[SevenNet-l3i5 (machine-learned potential)] Pt3FeSi4 (space group No. 146): C11 = 217.6 GPa, C12 = 197.8 GPa, C13 = 201.1 GPa, C33 = 254.1 GPa, C44 = 18.39 GPa
[vdW-DF2] MgPbSe2 (space group P3m1) (remark: doubtful: the cell is unstable against strain in DFT): C11 = 43.59 GPa, C12 = 21.54 GPa, C13 = 22.03 GPa, C33 = 49.89 GPa, C44 = -6.64 GPa
[SevenNet-l3i5 (machine-learned potential)] CuSnO3 (space group R32) (remark: doubtful: the cell is unstable against strain in DFT): C11 = 206.6 GPa, C12 = 163.2 GPa, C13 = 113.1 GPa, C33 = 212.2 GPa, C44 = -6.85 GPa
[SevenNet-l3i5 (machine-learned potential)] TiRu2Ag (space group Fm-3m): C11 = 189.5 GPa, C12 = 148.4 GPa, C44 = -220.9 GPa
[PET-OMAD-S (machine-learned potential)] Mg3P (space group No. 221): C11 = 43.78 GPa, C12 = 43.61 GPa, C44 = 20.10 GPa
[PET-OMat-S (machine-learned potential)] CoLuTeSe (space group No. 156) (remark: doubtful: it relaxed to a cell whose proportions differ from the given one's by over 8%): C11 = 82.19 GPa, C12 = 27.51 GPa, C13 = 30.31 GPa, C33 = 89.53 GPa, C44 = -20.60 GPa
[PET-MAD-S 1.6 (machine-learned potential)] ZnIn (space group Pm-3m): C11 = 53.09 GPa, C12 = 65.32 GPa, C44 = 4.17 GPa
[PBE] PtCo (space group No. 221) (remark: doubtful: the cell is unstable against strain in DFT): C11 = 115.8 GPa, C12 = 252.0 GPa, C44 = 121.7 GPa
[PET-OMat-S (machine-learned potential)] α-NaFeO2-type NaInO2 (space group R-3m), on the lattice of CuInO2: C11 = 167.5 GPa, C12 = 91.91 GPa, C13 = 122.9 GPa, C33 = 333.8 GPa, C44 = -89.58 GPa
[SevenNet-0 (machine-learned potential)] Ca2OTe (space group No. 166): C11 = 56.93 GPa, C12 = 53.49 GPa, C13 = 30.38 GPa, C33 = 88.41 GPa, C44 = 28.90 GPa
[PBE] InBN2 (space group P3m1) (remark: doubtful: the cell is unstable against strain in DFT): C11 = -332.4 GPa, C12 = 659.5 GPa, C13 = 99.27 GPa, C33 = 521.1 GPa, C44 = 22.85 GPa
[CHGNet 0.3.0 (machine-learned potential)] V2GdPbO5 (space group No. 123): C11 = 126.2 GPa, C12 = 112.9 GPa, C13 = 92.67 GPa, C33 = 150.6 GPa, C44 = -8.08 GPa
[MACE-MPA-0 (machine-learned potential)] AuSiAs (space group No. 216): C11 = 97.00 GPa, C12 = 84.76 GPa, C44 = -12.18 GPa
[MACE-MPA-0 (machine-learned potential)] RuSi2 (space group Fm-3m), on the lattice of NiSi2: C11 = 186.6 GPa, C12 = 269.0 GPa, C44 = 0.40 GPa
[PBE] Li4SrTe2Br2 (space group P4/mmm), on the lattice of Li4SrSe2Br2: C11 = 48.34 GPa, C12 = 19.20 GPa, C13 = 28.95 GPa, C33 = 61.17 GPa, C44 = -4.38 GPa
[MACE-MPA-0 (machine-learned potential)] TiYO3 (space group No. 167): C11 = 226.6 GPa, C12 = 280.2 GPa, C13 = 130.1 GPa, C33 = 196.9 GPa, C44 = 71.03 GPa